First-principles data

Crystal; System; Theory; Remark; Shortest bond length O-Hf [Å]; Longest bond length O-Hf [Å]; Bond length O-Ta (to the adsorbate) [Å]
hydroxylated (-111) surface of monoclinic HfO2 with 2.3 terminal and 2.3 bridging OH groups per nm²; "surface O atom (bonded to 3 Hf, and to Ta of the adsorbate; 1.0 Å below the adsorbate-free surface's top heavy atom) beside the adsorbed product of the step O-H* + TaCl5 → O-TaCl4* + HCl, θ = 0.76 nm⁻²"; r2SCAN+rVV10; the product may have lower forms; 2.25; 2.43; 2.10